{"compound": "Rb₂HgF₈", "space_group": "C2/m", "method": "HSE", "max abs(m) in Hg atomic spheres [Bohr magnetons]": 0.60, "max abs(m) in F atomic spheres [Bohr magnetons]": 0.24}
{"compound": "Tl₆MnBr₈", "space_group": "Fm3̄m", "method": "HSE", "max abs(m) in Mn atomic spheres [Bohr magnetons]": 4.59}
{"compound": "LiBaTiF₆", "space_group": "C2/c", "method": "HSE", "max abs(m) in Ti atomic spheres [Bohr magnetons]": 0.73}
{"compound": "ordered VBr₀.₅Cl₁.₅", "space_group": "C2/m", "method": "HSE", "max abs(m) in V atomic spheres [Bohr magnetons]": 2.49}
{"compound": "KNaFeCl₄", "space_group": "P2₁", "method": "HSE", "max abs(m) in Fe atomic spheres [Bohr magnetons]": 3.49}
{"compound": "BaCaCoF6", "space_group": "P-31c", "method": "HSE", "max abs(m) in Co atomic spheres [Bohr magnetons]": 2.67}
{"compound": "LaCrIrO6", "space_group": "P-31c", "method": "HSE", "max abs(m) in Cr atomic spheres [Bohr magnetons]": 2.33, "max abs(m) in Ir atomic spheres [Bohr magnetons]": 1.14, "max abs(m) in O atomic spheres [Bohr magnetons]": 0.17}
{"compound": "CsCeBeSe₄", "space_group": "P2₁/m", "method": "HSE", "max abs(m) in Ce atomic spheres [Bohr magnetons]": 0.47}
{"compound": "CoAl4B2O10", "space_group": "P21/c", "method": "HSE", "max abs(m) in Co atomic spheres [Bohr magnetons]": 2.58}
{"compound": "Fr₂CuCr₄O₁₄·2H₂O", "space_group": "P1̄", "method": "HSE", "max abs(m) in Cu atomic spheres [Bohr magnetons]": 0.78}
{"compound": "iron(II) sulfite", "space_group": "Pnma", "method": "HSE", "max abs(m) in Fe atomic spheres [Bohr magnetons]": 3.49}
{"compound": "Cs₃HgF₆", "space_group": "P2₁/c", "method": "HSE", "max abs(m) in Hg atomic spheres [Bohr magnetons]": 0.36, "max abs(m) in F atomic spheres [Bohr magnetons]": 0.17}